First-principles data

Task: estimate the DFT-r2SCAN result for an O atom (bonded to 2 Ga and 2 Zn; 3.41 Å from the defect) at an O vacancy holding two H (charge 0; as two H on metals; the missing O was bonded to 2 Ga and 1 Zn; nearest metals Ga at 1.9 Å, Zn at 2.1 Å, Ga at 2.5 Å, Ga at 3.1 Å and Zn at 3.4 Å) in amorphous InGaZnO4 (remark: such values missed their lab check; a learned potential made the glass).
Answer: C_Q(¹⁷O) 3.23 MHz and quadrupolar asymmetry parameter ηQ 0.43

Q: What does HSE06 on r2SCAN geometries give for an O atom (bonded to 2 In and 2 Zn; 3.02 Å from the defect) at an O vacancy (charge 0; the missing O was bonded to 4 In; nearest metals In at 2.2 Å, In at 2.2 Å, In at 2.4 Å, In at 2.4 Å and In at 3.1 Å) in a-In–Ga–Zn–O with cation ratio In:Ga:Zn = 4:2:3 (remark: such values missed their lab check; a learned potential made the glass)?
A: The C_Q(¹⁷O) is 4.38 MHz.

Q: What does r2SCAN with semicore states give for an O atom (bonded to 2 In and 2 Zn at 1.96 to 2.18 Å) in a-In–Ga–Zn–O with cation ratio In:Ga:Zn = 2:1:3 (non-defective cell, melt-quench realization 2) (remark: such values missed their lab check; a learned potential made the glass)?
A: The C_Q(¹⁷O) is -3.19 MHz.

Task: estimate the LAK on r2SCAN geometries result for an O atom (bonded to 3 Ga; 3.79 Å from the defect) at an O vacancy holding one H (charge +1; as H on metal; the missing O was bonded to 3 Ga; nearest metals Ga at 1.8 Å, Ga at 2.0 Å, Ga at 2.0 Å, Zn at 3.2 Å and Ga at 3.4 Å) in amorphous Ga-Zn oxide (Ga:Zn = 5:1) (remark: such values missed their lab check; a learned potential made the glass; includes a lasting rearrangement of the glass).
Answer: C_Q(¹⁷O) 6.03 MHz

Task: estimate the DFT-r2SCAN result for an O atom (bonded to 4 Zn; 2.73 Å from the defect) at interstitial H (charge -1; as H on metal; nearest metals Zn at 1.6 Å, Zn at 1.7 Å, Zn at 2.7 Å, Zn at 3.0 Å and Zn at 3.0 Å) in a-In–Ga–Zn–O with cation ratio In:Ga:Zn = 1:3:6 (remark: such values missed their lab check; a learned potential made the glass; usually not the lowest form at this charge).
Answer: C_Q(¹⁷O) 2.24 MHz and quadrupolar asymmetry parameter ηQ 0.70

Q: What does DFT-r2SCAN give for an O atom (bonded to 2 In and 1 Ga; 4.00 Å from the defect) at an O vacancy holding one H (charge +1; as H on metal; the missing O was bonded to 1 In and 2 Zn; nearest metals Zn at 1.8 Å, In at 2.0 Å, Zn at 2.8 Å, Zn at 2.9 Å and Zn at 3.0 Å) in a-In–Ga–Zn–O with cation ratio In:Ga:Zn = 1:1:2 (remark: such values missed their lab check; a learned potential made the glass)?
A: The C_Q(¹⁷O) is 5.16 MHz and the quadrupolar asymmetry parameter ηQ is 0.57.

Q: What does LAK on r2SCAN geometries give for an O atom (bonded to 2 In, 1 Ga and 1 Zn at 1.96 to 2.48 Å) in a-In–Ga–Zn–O with cation ratio In:Ga:Zn = 2:3:1 (non-defective cell, melt-quench realization 2) (remark: such values missed their lab check; a learned potential made the glass)?
A: The C_Q(¹⁷O) is 3.50 MHz.

Task: estimate the DFT-r2SCAN result for an O atom (bonded to 3 In and 1 Zn at 1.99 to 2.63 Å) in amorphous In-Ga-Zn oxide (In:Ga:Zn = 10:1:1) (defect-free, quenched sample 4) (remark: such values missed their lab check; a learned potential made the glass).
Answer: C_Q(¹⁷O) 3.50 MHz and quadrupolar asymmetry parameter ηQ 0.66